Computed values

crystal & symmetry & case & functional & E_vac − E_CBM [eV] & observed \\
\hline
β-Si3N4 & P63/m & (0001) surface, 5.8 Å film & r2SCAN+D4 & 3.5 & Si3N4 (amorphous): electron affinity 2.1 eV \\